Calculated properties

Within PBE0-D3(BJ), gaseous Ru(guan)2 (guan: N,N'-diisopropyl-2-dimethylamidoguanidinato) is found to have a Ru-N distance (centre to ligand) of 2.075 Å, an intrinsic atomic orbital charge on the central Ru of 0.68 e and a Bader charge on the central Ru of 0.96 e.
Within ωB97X-D3(BJ), the protonolysis reaction RuF₅(g) + N₂H₄(g) → Ru(NH₂NH)F₄(g) + HF(g) (remark: spin-contaminated) is found to have a Ru-N distance (new bond in the first product) of 1.84 Å, a Ru-N Mayer bond order (new bond in the first product) of 1.13 and a Hirshfeld charge on the Ru in the first product of 0.79 e.